Computed values

Formula	Space group	Method	Remark	Result
TaPt	#166	RPA@r2SCAN	-	ΔE relative to P4/mmm 300.4 meV per atom
Sr2SSe	R-3m	LDA	-	ΔE relative to P4/mmm -9.27 meV per atom
RhPt	#59	PET-OMAD-S (machine-learned potential)	-	ΔE relative to P4/mmm -0.54 meV per atom
ordered Mg<sub>0.5</sub>Zn<sub>0.5</sub>O	#156	WC	doubtful: it includes the strain energy of another functional's geometry	ΔE relative to P4/mmm 6.11 meV per atom
Ta<sub>3</sub>Ru	#223	PET-MAD-S 1.6 (machine-learned potential)	-	ΔE relative to P4/mmm 17.13 meV per atom
ordered Sr<sub>0.5</sub>Ca<sub>0.5</sub>Te	#166	mBEEF	-	ΔE relative to P4/mmm -13.53 meV per atom
NiAu<sub>3</sub>	#194	EAM (force field)	-	ΔE relative to P4/mmm -0.12 meV per atom
TaIr	#62	PBEsol+SOC	doubtful: it includes the strain energy of another functional's geometry	ΔE relative to P4/mmm 27.25 meV per atom
Nb<sub>3</sub>Ru	#225	PET-OMAD-S (machine-learned potential)	-	ΔE relative to P4/mmm -12.60 meV per atom
Ta<sub>3</sub>In	#223	HSE06	doubtful: it includes the strain energy of another functional's geometry	ΔE relative to P4/mmm 103.5 meV per atom
Mo<sub>2</sub>RuNi	#47	PBEsol	-	ΔE relative to P4/mmm 46.82 meV per atom; Poisson's ratio (Voigt–Reuss–Hill average) 0.325; longitudinal sound velocity v<sub>l</sub> (polycrystalline) 6.324 km/s; transverse sound velocity v<sub>t</sub> of the polycrystalline aggregate 3.218 km/s; elastic-constant Debye temperature T<sub>D</sub> 449.9 K